[r2SCAN] Ni3Bi2S2 (Pmmn): magnetization M = 0.00 μB/atom
[r2SCAN] U2VO7(PO4) (I-4m2): magnetization M = 0.00 μB/atom
[r2SCAN] Ba2(NH2)2S (C2/m): magnetization M = 0.00 μB/atom
[r2SCAN] Ni6B5 (C2): magnetization M = 0.00 μB/atom